DFT results

We ran transition-state theory on optB88-vdW//r2SCAN+rVV10 on the reaction Ru(tmm)(CO)3 → Ru(tmm)(CO)3* (between the inhibitors; Ru(tmm)(CO)3 = tricarbonyl(trimethylenemethane)ruthenium) at a full inhibitor layer of FC6H4NH2 (bound by FC6H4NH2 → C6H5NF* + ½ H2; 2.5 per nm²), less one molecule per cell, on Ru (0001), bare (lateral cell area 1.57 nm², under 10 Pa of gas) (remark: not checked against measurements; from a constrained structure, not a true saddle; the top may be a constrained point on the way into the layer; with estimated vibrations) and found that its log10 of the site-normalized net reaction rate in s⁻¹ at 150 °C, with competing channels neglected is -2.0, its log10 of the site-normalized net reaction rate in s⁻¹ at 250 °C, with competing channels neglected is -2.0 and its log10 of the site-normalized net reaction rate in s⁻¹ at 350 °C, with competing channels neglected is -2.1.
We ran r2SCAN+rVV10 on the reaction Ru(EtCp)2 → Ru(EtCp)* + EtCp* (Ru(EtCp)2 = bis(ethylcyclopentadienyl)ruthenium) at a full inhibitor layer of butylsilane (bound by SiH3(nBu) → SiC4H11* + ½ H2; 6.1 per nm²) on Cu (111), bare (A = 1.48 nm² per cell) (remark: not checked against measurements; a surface atom is drawn up, over an unknown barrier; from a constrained structure, not a true saddle; its electronic state is in doubt) and found that its ΔE‡ relative to the separated reactants is 5.17 eV and its ETS − EIS, with the adsorbed state as initial state (IS) is 5.63 eV.
We ran r2SCAN+rVV10 on the reaction O-H* + InMe3 → O-InMe2* + CH4 (InMe3 = trimethylindium) at a full inhibitor layer of butanethiol (bound by BuSH + OH* → C4H9S* + H2O; 3.3 per nm²) on amorphous HfO2 film surface with an areal OH density of 6.7/nm² (A = 1.19 nm² per cell) (remark: not checked against measurements; one patch of a glass that a learned potential made) and found that its ΔE‡ relative to the separated reactants is -0.30 eV, its ETS − EIS, with the adsorbed state as initial state (IS) is 0.66 eV, its ETS(inhibited) − ETS(uninhibited), each at its best site is 0.53 eV, its reaction energy before product desorption, relative to the separated reactants is -2.22 eV and its reaction energy between isolated reactants and isolated products is -2.08 eV.
We ran optB88-vdW//r2SCAN+rVV10 on the reaction Hf(MeCp)2Me(OMe) → Hf(MeCp)2(OMe)* + Me* (Hf(MeCp)2Me(OMe) = methoxo(methyl)bis(methylcyclopentadienyl)hafnium) at a full inhibitor layer of aniline (bound by aniline → C6H6N* + ½ H2; 2.7 per nm²), less one molecule per cell, on W (110), bare (A = 1.48 nm² per cell) (remark: not checked against measurements; a lower path may exist; an unconfirmed saddle) and found that its ΔE‡ relative to the separated reactants is -0.13 eV, its ETS − EIS, with the adsorbed state as initial state (IS) is 1.15 eV and its ETS(inhibited) − ETS(uninhibited), each at its best site is 2.28 eV.